First-principles data

Calculations on Ba2ZrSnO6 [P4/mmm] (-1% uniaxial strain along [001]) with DFT (PBEsol) yield a cell length a of 4.184 Å, a lattice constant c of 8.196 Å, a crystallographic density D<sub>x</sub> of 6.719 g/cm3, a ⟨d<sub>NN</sub>⟩ of 2.235 Å, a shortest Zr–X distance (X in the first shell) of 2.068 Å and a largest Zr–ligand distance in the first coordination shell of 2.092 Å.
Calculations on monoclinic MgCd<sub>2</sub>SeTe<sub>2</sub> [Cm] (-1.5% strain applied along the [010] axis) with DFT (PBE) (remark: doubtful: the cell isn't fully relaxed) yield a volume per atom of 33.4 Å³/atom.
With DFT (PBE), we obtain for tetragonal strontium iron oxide SrFeO<sub>2</sub> [P4/mmm] a net magnetic moment μ of 0.74 μ_B/atom.
Calculations on monoclinic SnSiO<sub>4</sub> [P2] with r2SCAN meta-GGA yield an electron effective mass of 0.48 m_e.